DFT results

At the DFT-r2SCAN level, SnTa2Zr (Cmcm, orthorhombic) shows a volume-normalised absorption cross-section of a small spherical particle in water over 400–700 nm of 14 μm²/μm³ and a volume-normalised absorption cross-section of a small spherical particle in water over 700–1350 nm of 5.3 μm²/μm³. According to DFT-r2SCAN, Y6Ge2TeS3 (C2/m, monoclinic) has a volume-normalised absorption cross-section of a small spherical particle in water over 400–700 nm of 17 μm²/μm³ and a volume-normalised absorption cross-section of a small spherical particle in water over 700–1350 nm of 11 μm²/μm³. According to DFT-r2SCAN, CoAsTe (Pmn21) has a volume-normalised absorption cross-section of a small spherical particle in water over 400–700 nm of 7.5 μm²/μm³ and a volume-normalised absorption cross-section of a small spherical particle in water over 700–1350 nm of 1.7 μm²/μm³. At the DFT-r2SCAN level, AlW2Si3 (P4mm, tetragonal) shows a volume-normalised absorption cross-section of a small spherical particle in water over 400–700 nm of 5.8 μm²/μm³ and a volume-normalised absorption cross-section of a small spherical particle in water over 700–1350 nm of 6.0 μm²/μm³. At the DFT-r2SCAN level, Ti3Mn (Cmcm) shows a volume-normalised absorption cross-section of a small spherical particle in water over 400–700 nm of 13 μm²/μm³ and a volume-normalised absorption cross-section of a small spherical particle in water over 700–1350 nm of 5.9 μm²/μm³. At the DFT-r2SCAN level, Al3CoSc2 (P63/mmc, hexagonal) shows a volume-normalised absorption cross-section of a small spherical particle in water over 400–700 nm of 15 μm²/μm³ and a volume-normalised absorption cross-section of a small spherical particle in water over 700–1350 nm of 4.3 μm²/μm³. According to DFT-r2SCAN, InGa6Al (Amm2) has a volume-normalised absorption cross-section of a small spherical particle in water over 400–700 nm of 2.8 μm²/μm³ and a volume-normalised absorption cross-section of a small spherical particle in water over 700–1350 nm of 0.73 μm²/μm³. At the DFT-r2SCAN level, Y2Au4Zn5 (Fmmm) shows a volume-normalised absorption cross-section of a small spherical particle in water over 400–700 nm of 19 μm²/μm³ and a volume-normalised absorption cross-section of a small spherical particle in water over 700–1350 nm of 4.3 μm²/μm³. At the DFT-r2SCAN level, Sn2In3RhY3 (P-62m, hexagonal) shows a volume-normalised absorption cross-section of a small spherical particle in water over 400–700 nm of 11 μm²/μm³ and a volume-normalised absorption cross-section of a small spherical particle in water over 700–1350 nm of 3.5 μm²/μm³. According to DFT-r2SCAN, Ca2Rh2Sb (C2/c) has a volume-normalised absorption cross-section of a small spherical particle in water over 400–700 nm of 19 μm²/μm³ and a volume-normalised absorption cross-section of a small spherical particle in water over 700–1350 nm of 4.8 μm²/μm³. According to DFT-r2SCAN, HoPdGa (Pnma) has a volume-normalised absorption cross-section of a small spherical particle in water over 400–700 nm of 24 μm²/μm³ and a volume-normalised absorption cross-section of a small spherical particle in water over 700–1350 nm of 5.3 μm²/μm³. According to DFT-r2SCAN, Zn3Cu2Rh2 (R-3m, rhombohedral) has a volume-normalised absorption cross-section of a small spherical particle in water over 400–700 nm of 21 μm²/μm³ and a volume-normalised absorption cross-section of a small spherical particle in water over 700–1350 nm of 5.7 μm²/μm³.